Calculated properties

[r2SCAN] MgZnO2:Mo (space group Pmc2₁) with Mo substituting 6.25% of Zn, [Mo_Zn] = 1.3×10²¹ cm⁻³, ordered alloy, periodic array of neutral dopants, at the undoped r2SCAN lattice, site symmetry 1, no spin-orbit coupling (remark: not checked against measurements; another form is close in energy, and other methods may prefer it; dopant states pin the Fermi level, so the carrier count is an estimate): mean energy of the lowest majority-spin Mo d level in the conduction band (above the valence band edge) = 2.83 eV, bottom of the lowest majority-spin Mo d level in the conduction band (above the valence band edge) = 2.36 eV, top of the lowest majority-spin Mo d level in the conduction band (above the valence band edge) = 2.96 eV, filling of the lowest majority-spin Mo d level in the conduction band = 98 %, share on Mo of the lowest majority-spin Mo d level in the conduction band = 64 %